Calculated properties

compound, symmetry, functional, result
V4FeNi, P4/mmm, PET-OMat-S (machine-learned potential), C44 66.77 GPa; Poisson's ratio νH in the Hill approximation 0.384; longitudinal sound speed in the polycrystalline material 5.967 km s⁻¹; polycrystalline transverse sound velocity 2.590 km s⁻¹; Debye temperature derived from elastic moduli 375.0 K
SiY₂, I4/mcm, MACE-MPA-0 (machine-learned potential), C44 45.76 GPa; Poisson's ratio νH in the Hill approximation 0.238; longitudinal sound speed in the polycrystalline material 4.873 km s⁻¹; polycrystalline transverse sound velocity 2.859 km s⁻¹; Debye temperature derived from elastic moduli 320.4 K
As₃Ga₃In₂P₂, R3m, PET-OMat-S (machine-learned potential), C44 30.46 GPa; Poisson's ratio νH in the Hill approximation 0.256; calculated Vickers hardness (empirical relation) 5.087 GPa; longitudinal sound speed in the polycrystalline material 4.609 km s⁻¹; polycrystalline transverse sound velocity 2.638 km s⁻¹; Debye temperature derived from elastic moduli 298.9 K
Au₂Ca₅O₈, I4/mmm, PBEsol, C44 14.18 GPa
AuMg₅, P4/mmm, MACE-MPA-0 (machine-learned potential), C44 30.37 GPa; Poisson's ratio νH in the Hill approximation 0.330; longitudinal sound speed in the polycrystalline material 3.903 km s⁻¹; polycrystalline transverse sound velocity 1.968 km s⁻¹; Debye temperature derived from elastic moduli 236.6 K
KPbSeI, R3m, PET-MAD-S 1.6 (machine-learned potential), C44 17.48 GPa; Poisson's ratio νH in the Hill approximation 0.276; longitudinal sound speed in the polycrystalline material 2.791 km s⁻¹; polycrystalline transverse sound velocity 1.552 km s⁻¹; Debye temperature derived from elastic moduli 155.5 K
RuRhCdSn, F-43m, SOGGA11, C44 73.46 GPa; Poisson's ratio νH in the Hill approximation 0.311; longitudinal sound speed in the polycrystalline material 4.725 km s⁻¹; polycrystalline transverse sound velocity 2.472 km s⁻¹; Debye temperature derived from elastic moduli 320.9 K
AuRhO2, P63/mmc, PET-MAD-S 1.6 (machine-learned potential), C44 37.69 GPa; Poisson's ratio νH in the Hill approximation 0.360; longitudinal sound speed in the polycrystalline material 4.923 km s⁻¹; polycrystalline transverse sound velocity 2.305 km s⁻¹; Debye temperature derived from elastic moduli 330.9 K
Ag2PbSiTe4, I-42m, MACE-MPA-0 (machine-learned potential), C44 8.50 GPa; Poisson's ratio νH in the Hill approximation 0.394; longitudinal sound speed in the polycrystalline material 2.615 km s⁻¹; polycrystalline transverse sound velocity 1.095 km s⁻¹; Debye temperature derived from elastic moduli 113.0 K
BNZr₃, R32, SevenNet-0 (machine-learned potential), C44 59.72 GPa; Poisson's ratio νH in the Hill approximation 0.337; longitudinal sound speed in the polycrystalline material 5.853 km s⁻¹; polycrystalline transverse sound velocity 2.901 km s⁻¹; Debye temperature derived from elastic moduli 387.6 K
Z phase (CrNTa), -, MACE-MPA-0 (machine-learned potential), C44 108.1 GPa; Poisson's ratio νH in the Hill approximation 0.301; longitudinal sound speed in the polycrystalline material 5.929 km s⁻¹; polycrystalline transverse sound velocity 3.161 km s⁻¹; Debye temperature derived from elastic moduli 470.5 K
SrScPt2Zn, I-4m2, SevenNet-0 (machine-learned potential), C44 23.17 GPa; Poisson's ratio νH in the Hill approximation 0.396; longitudinal sound speed in the polycrystalline material 3.440 km s⁻¹; polycrystalline transverse sound velocity 1.426 km s⁻¹; Debye temperature derived from elastic moduli 172.5 K